Simulation summary

1. CH2CH(a) → C2H2(a) + H(a) on HfN(100)-Hf/N: rev-vdW-DF2 C–H distance in the transition state, breaking bond 1.79 Å, modulus of the imaginary harmonic frequency of the transition structure on a rigid slab 660 cm^-1, net QTAIM charge on the adsorbate in the transition state -1.45 e, ΔZPE‡ (forward) -0.18 eV
2. an O vacancy with added N near the interface of amorphous SiO2 on amorphous InGaZnO4 (model 2), 6.6 Å into the amorphous InGaZnO4 from interface 1: hybrid DFT (HSE06) (remark: one site in one model) integrated spin density in charge state +2 1 μB, N–O bond length, the shortest bond of the N atom, in charge state +2 1.312 Å, Q(N) from IAO analysis, charge state +2 -0.28 e, peak single-atom spin from Hirshfeld population analysis, on N, in the +2 charge state 0.56 μB
3. CH3NH(a) → CH2NH(a) + H(a) on CoSi2(110)-Co/Si: harmonic transition-state theory on optB88-vdW//rev-vdW-DF2 (remark: the same calculation in rev-vdW-DF2 missed its lab check on barriers) base-10 logarithm of the forward reaction rate constant in s⁻¹ at 200 °C 2.3, base-10 logarithm of the forward reaction rate constant in s⁻¹ at 300 °C 4.1, base-10 logarithm of the forward reaction rate constant in s⁻¹ at 400 °C 5.3, log10 of the backward rate constant in site⁻¹ s⁻¹ at 300 °C and unit coverages 6.7
4. amorphous TiO2 surface bearing 4.1 OH groups per nm², HfCl4 adsorbed on a full inhibitor layer of trimethoxy(propyl)silane (bound by Si(nPr)(OMe)3 + H* → SiC5H13O2* + CH4O; 2.0 per nm²), less one molecule per cell,, 1.46 nm² surface unit cell: r2SCAN+rVV10 (remark: not checked against measurements; one patch of a glass that a learned potential made) ΔE_ads for the molecularly adsorbed state (negative = stable) -1.82 eV
5. rearranged form of α-cristobalite SiO2(101) with NH2, after replacing 2.5 NH2 per nm² by Cl, surface unit cell of 1.63 nm²: r2SCAN+rVV10 (remark: the surface is metastable, as it has a lower form) mean net atomic charge (Bader) before modification, surface Si that gains 1 added Cl neighbors 3.33 e, mean Bader charge of surface Si bonded to 1 added Cl, after modification 3.30 e, ⟨d(Si–O)⟩ of the intact back bonds before modification for surface Si bonded to 1 of the added Cl atoms 1.622 Å, dbb(Si–O), mean over intact back bonds, after modification, surface Si bonded to 1 added Cl 1.608 Å
6. H/Ge(110), reaction Si3H8(g) + H* → Si2H5* + SiH4(g) (exchange with a surface group; the molecule's Si atom gives one of its own H atoms to the leaving group, and takes the surface's) at a surface Ge atom, surface cell area 1.36 nm²: RPBE//r2SCAN+rVV10 (remark: not checked against measurements) E_ads before reaction (negative = bound) 0.23 eV, reaction energy from separated reactants to separated products -0.03 eV, ΔE_rxn from the separated reactants to the adsorbed products, prior to desorption 0.08 eV, E_des (product) -0.11 eV
7. amorphous Si3N4 with 4.3 NH2 and 4.3 NH per nm², H2 adsorbed on a full inhibitor layer of trichloro(propyl)silane (bound by Si(nPr)Cl3 + H* → SiC3H7Cl2* + HCl; 2.6 per nm²), 1.16 nm² cell: r2SCAN+rVV10 (remark: this method missed its lab check on layers' densities and losses; one patch of a glass that a learned potential made; the slab has a lower form) ΔE_ads for the molecularly adsorbed state (negative = stable) -0.05 eV
8. gas-phase dissociative ionization e⁻ + SiH3(iPr-amd) → SiH3 + iPr-amd⁺ (rearranged) + 2 e⁻, iPr-amd: N,N'-diisopropylacetamidinato: PBE0-D3(BJ)//ωB97X-D3(BJ) (remark: not checked against measurements) thermodynamic threshold energy at 0 K 9.30 eV
9. amorphous indium gallium zinc oxide with an atomic ratio of In:Ga:Zn = 3:1:1, In atom (bonded to 5 O at 2.09 to 2.24 Å), pristine structure from quench run 2: DFT (r2SCAN) (remark: such values missed their lab check, which had only other elements; a learned potential made the glass) quadrupole coupling constant C_Q of ¹¹⁵In 265 MHz, EFG asymmetry parameter η 0.60
10. diamond cubic Si (Fd-3m), interstitial Mn, charge +1, spin 2, about C3v symmetry, nucleus: Mn with 10 Si at 2.40 to 2.78 Å, part of the defect and with the most spin: PBEsol on HSE06 geometries (remark: not checked against measurements) CQ(⁵⁵Mn) -28.2 MHz
11. gas-phase reaction Si(CH3)3(N(CH3)2) + SiCl(OSiH3)3 → SiCl(CH3)3 + Si(OSiH3)3(N(CH3)2), second reactant: a molecular model of a chloride; surface modeled: silica: transition-state theory with Eckart tunneling on PBE0-D3(BJ)//ωB97X-D3(BJ) (remark: not checked against measurements; part of the path wasn't followed, so the barrier may be higher) log10 of the bimolecular rate constant in cm³/(molecule·s) at 100 °C (high-pressure limit) -33.2, log10 of the bimolecular rate constant in cm³/(molecule·s) at 200 °C (high-pressure limit) -30.2, log10 of the bimolecular rate constant in cm³/(molecule·s) at 300 °C (high-pressure limit) -28.2, log10 of the bimolecular rate constant in cm³/(molecule·s) at 400 °C (high-pressure limit) -26.7
12. Al_2 cluster on the clean W-terminated WC(0001) surface, most stable configuration found, no reaction with the surface: r2SCAN+rVV10 (remark: this method missed its lab check) island binding energy per atom with respect to well-separated adatoms (> 0 if bound) 0.50 eV, detachment energy of one atom to an isolated adatom 1.01 eV, E_form per atom (vs. bulk metal) -0.16 eV, average binding energy per atom of the supported cluster, free-atom reference (positive = bound) 3.90 eV
13. NiCl2 (10-14), reaction Ni(TMEDA)* + 2 Cl* → Ni vacancy + NiCl2(TMEDA)(g) (TMEDA = tetramethylethylenediamine) at a top Ni atom (originally bonded to 5 Cl), surface unit cell of 1.44 nm²: HSE06-D3(BJ)//r2SCAN+rVV10 (remark: not checked against measurements) energy to desorb the etch product 2.62 eV
14. gas-phase reaction Ru(dmbd)(CO)2 + cyclo[NHSiH2NHSiH2] → RuH(cyclo[NSiH2NHSiH2])(dmbd)(CO)2, second reactant: a molecular model of a silazane ring of two Si; surface modeled: silicon nitride; dmbd: 2,3-dimethylbutadiene: ωB97X-D3(BJ) charge on the ruthenium centre in the product by Hirshfeld partitioning 0.33 e
15. gas-phase reaction Al(CH3)3 → Al(CH3)2 + CH3: ωB97M-V//PBE0-D3(BJ) in PySCF (remark: not checked against measurements) ΔH_rxn at 298 K 356.4 kJ mol⁻¹
16. reaction IrS(g) + e⁻ → Ir⁺(g) + S⁻(g) + e⁻: PBE0-D3(BJ)//ωB97X-D3(BJ) (remark: not checked against measurements; includes a large, rough spin-orbit shift; a ground state's spin is unsure) thermodynamic threshold energy at 0 K 11.00 eV
17. Ni2Si (102) (Pnma, No. 62), outer planes as cut: Si/Si/Si/Si at depths of 0.0/0.1/0.2/0.3 Å, axes: 5.0 × 3.7 × 7.0 Å: RPBE//rev-vdW-DF2 (remark: not checked against measurements) specific surface energy (at mid-range chemical potentials) 1.95 J m⁻²
18. inward diffusion of H at the Al-terminated Al3Ti(110) surface, 1.4 H atoms/nm², from its most stable site on the surface to that up to 2.15 Å deep: rev-vdW-DF2 (remark: not checked against measurements) overall energy barrier without zero-point correction 0.50 eV, ZPE correction to Ea -0.01 eV, pre-exponential factor at 300 °C 8.9e+12 s⁻¹
19. interstitial H in a-InGaZnO4 cooled at a rate of 3 K ps⁻¹, structure 1, 168 atoms per cell: HSE06 + transition-state theory with r2SCAN prefactors (remark: a learned potential made the glass; the activation energy is too high, to judge by measurements; corrected for the glass's own relaxation) log₁₀(D / cm² s⁻¹) in charge state +1 at 100 °C -19.3, log₁₀(D / cm² s⁻¹) in charge state +1 at 200 °C -15.3, log₁₀(D / cm² s⁻¹) in charge state +1 at 300 °C -12.7, log₁₀(D / cm² s⁻¹) in charge state +1 at 400 °C -10.9
20. TaCl4* → TaCl3* + Cl* on the N-terminated ε-TaN(10-11) surface: RPBE//rev-vdW-DF2 (remark: this method puts whole depositions too far uphill) reaction energy for separately adsorbed reactants and products -0.79 eV
21. α-Al2O3 (R-3c), Sb on Al's site, charge +2, no free-carrier scattering, 1e20 defects/cm³, averaged over directions: r2SCAN + T-matrix and Boltzmann transport (remark: this method missed its lab check on dopants that give free carriers; the defect's scattering is probably a little low) drop in κ_lat at T = 300 K 28 %, 1/κ_defective − 1/κ_pristine at 300 K 9.6 m K/kW
22. thermal ALD of Mo on Mo(110) from Mo(C6H6)2, then N2H4, doses: 10 Pa for 2 s then 100 Pa for 10 s, with 5 s purges: a mean-field microkinetic model on optB88-vdW//rev-vdW-DF2 (worse than guessing on published processes) (remark: this model missed its lab check; the model has no sink for the precursor's carbon, so any that stays limits growth; saturation is unsure, as dense layers rebuild the surface; self-limited growth, with solid C favoured; the precursor alone deposits more if its residues can form a compound) net Mo deposition per ALD cycle at 400 °C 0.25 atoms/nm²
23. SiO2/Si(111), Si atom (bonded to 4 O at 1.60 to 1.62 Å; 4.0 Å from the defect's centre; 2.4 Å into the amorphous SiO2 from the interface) at interstitial H (charge -1; 0.6 Å into the amorphous SiO2 from the interface) in a stack: hybrid DFT (HSE06) (remark: one small model of the interface; a lower structure may be missing) IAO-derived net atomic charge q(Si) in the ground state 1.82 e
24. symmetric [1-210] tilt GB on the (10-14) plane in hcp Os: DFT (r2SCAN) distance from the center of the largest interstitial hole to the nearest nucleus 2.11 Å